DFT-PBEsol predicts that SrPtNi (space group Imma) has a volume of 17.8 Å³ per atom. PET-MAD-S 1.6 (machine-learned potential) predicts that FrAuSe (space group Cmcm) (remark: doubtful: it relaxed to a cell whose proportions differ from the given one's by over 8%) has a volume of 38.9 Å³ per atom. TM predicts that Ta2ZnC (space group R-3m) has a volume of 14.1 Å³ per atom. r²SCAN+D3(BJ) gives AgAuN<sub>4</sub>Te<sub>2</sub> (space group P-1) a volume of 26.2 Å³ per atom.